First-principles data

Ba2PdH4 (space group I4/mmm) | vdW-DF-cx | lowest optical phonon at the zone centre (negative if imaginary) 72.33 cm⁻¹
copper germanium telluride (Cu$_{2}$GeTe$_{3}$) (space group Imm2), under uniaxial strain of -2.25% in the [001] direction, other dimensions fixed | PET-OMat-S (machine-learned potential) | lowest optical phonon at the zone centre (negative if imaginary) 42.96 cm⁻¹
Al2AsSbO8 (space group Cmmm) | HSE06 | lowest optical phonon at the zone centre (negative if imaginary) 174.4 cm⁻¹
YAuOSe (space group P4/nmm) | PBEsol | lowest optical phonon at the zone centre (negative if imaginary) -73.73 cm⁻¹